Calculated properties

| compound | system | theory | remark | result |
|---|---|---|---|---|
| amorphous InGaZnO4 of low density (5.24 g/cm³) | Ga atom (bonded to 4 O; 3.51 Å from the defect) at interstitial H (charge -1; as H on metal; nearest metals Ga at 1.6 Å, Zn at 2.4 Å, Zn at 2.4 Å, Zn at 2.8 Å and In at 3.0 Å) | LAK on r2SCAN geometries | such values missed their lab check; a learned potential made the glass; usually not the lowest form at this charge | quadrupole coupling C_Q of ⁷¹Ga 23.2 MHz |
| amorphous mixed oxide of indium, gallium and zinc in the atomic proportions 4:2:3 | Ga atom (bonded to 4 O; to 5 O without the defect; 2.82 Å from the defect) at an O vacancy holding one H (charge -1; as H on metal; the missing O was bonded to 3 In; nearest metals In at 1.7 Å, In at 2.1 Å, In at 2.3 Å, Ga at 3.0 Å and Zn at 3.1 Å) | LAK on r2SCAN geometries | such values missed their lab check; a learned potential made the glass; it may ionize in a larger cell; metals trap two of the electrons, and in HSE06 such forms are almost never as stable as charge +1; the sign means little, as η is near 1 | quadrupole coupling C_Q of ⁷¹Ga 11.9 MHz |
| amorphous mixed oxide of indium, gallium and zinc in the atomic proportions 3:1:2 | Ga atom (bonded to 5 O; 3.80 Å from the defect) at an O vacancy (charge +2; the missing O was bonded to 1 In, 1 Ga and 2 Zn; nearest metals Zn at 2.6 Å, Zn at 2.9 Å, Ga at 3.1 Å, In at 3.1 Å and In at 3.4 Å) | r2SCAN | such values missed their lab check; a learned potential made the glass; includes a lasting rearrangement of the glass; the sign means little, as η is near 1 | quadrupole coupling C_Q of ⁷¹Ga -9.4 MHz; field-gradient asymmetry η 0.96 |
| amorphous In-Ga oxide (In:Ga = 1:1) | Ga atom (bonded to 4 O and 1 H; to 5 O without the defect; 1.89 Å from the defect) at an O vacancy holding one H (charge -1; as H on metal; the missing O was bonded to 1 In and 2 Ga; nearest metals Ga at 1.9 Å, Ga at 2.0 Å, In at 2.2 Å, In at 3.1 Å and Ga at 3.2 Å) | HSE06 on r2SCAN geometries | such values missed their lab check; a learned potential made the glass; it may ionize in a larger cell; metals trap two of the electrons, and in HSE06 such forms are almost never as stable as charge +1 | quadrupole coupling C_Q of ⁷¹Ga -20.1 MHz |
| amorphous mixed oxide of indium, gallium and zinc in the atomic proportions 1:3:6 | Ga atom (bonded to 4 O; 2.29 Å from the defect) at interstitial H (charge -1; as a hydroxyl; nearest metals Ga at 2.3 Å, Zn at 2.4 Å, Zn at 2.7 Å, Zn at 2.8 Å and In at 3.0 Å) | HSE06 on r2SCAN geometries | such values missed their lab check; a learned potential made the glass; metals trap two of the electrons, and in HSE06 such forms are almost never as stable as charge +1 | quadrupole coupling C_Q of ⁷¹Ga -21.3 MHz |
| amorphous gallium zinc oxide with an atomic Ga:Zn ratio of 5:1 | Ga atom (bonded to 5 O and 1 H; to 4 O without the defect; 1.84 Å from the defect) at an O vacancy holding one H (charge +1; as H on metal; the missing O was bonded to 3 Ga; nearest metals Ga at 1.8 Å, Ga at 2.0 Å, Ga at 2.0 Å, Zn at 3.2 Å and Ga at 3.4 Å) | r2SCAN | such values missed their lab check; a learned potential made the glass; includes a lasting rearrangement of the glass | quadrupole coupling C_Q of ⁷¹Ga -20.5 MHz; field-gradient asymmetry η 0.74 |
| amorphous Ga2O3 | Ga atom (bonded to 4 O; 2.68 Å from the defect) at an O vacancy holding two H (charge 0; as two H on metals; the missing O was bonded to 3 Ga; nearest metals Ga at 1.6 Å, Ga at 1.8 Å, Ga at 2.7 Å, Ga at 2.8 Å and Ga at 3.4 Å) | r2SCAN | such values missed their lab check; a learned potential made the glass; the sign means little, as η is near 1 | quadrupole coupling C_Q of ⁷¹Ga 5.6 MHz; field-gradient asymmetry η 0.93 |
| amorphous mixed oxide of indium, gallium and zinc in the atomic proportions 1:4:1 | Ga atom (bonded to 4 O; 3.08 Å from the defect) at an O vacancy holding one H (charge -1; as H on metal; the missing O was bonded to 1 In and 2 Ga; nearest metals Ga at 1.5 Å, In at 1.6 Å, Ga at 2.3 Å, Ga at 3.3 Å and Zn at 3.6 Å) | r2SCAN | such values missed their lab check; a learned potential made the glass; metals trap two of the electrons, and in HSE06 such forms are almost never as stable as charge +1 | quadrupole coupling C_Q of ⁷¹Ga 19.9 MHz; field-gradient asymmetry η 0.39 |